DFT results

hydroxylated bixbyite In2O3(111), with 3.4 bridging OH per nm², surface In atom (bonded to 5 O; 1.3 Å below the surface's top heavy atom; one of 3 alike); r2SCAN on r2SCAN+rVV10 geometries; Bader charge on In in the ground state: 1.88 e; Bader charge on In in the core-hole state, including the charge of the hole: 2.29 e